First-principles data

Compound & Space group & Method & Result \\
\hline
Zr3Hf2N4 & C2/m, monoclinic & r2SCAN+rVV10 & magnetic moment 0.00 μB per atom \\
InBi3O7 & C2221, orthorhombic & r2SCAN & density 8.91 g/cm³; energy above competing phases 87 meV/atom; cohesive energy 3.89 eV/atom \\